Ni diffusion in Cu (bulk) by RPBE (remark: the same calculation in r2SCAN missed its lab check) → ΔE_sub of Ni relative to the most stable Ni state there 0.00 eV, energy of substitutional Ni paired with an Cu-site vacancy, relative to the lowest-energy Ni state there 0.99 eV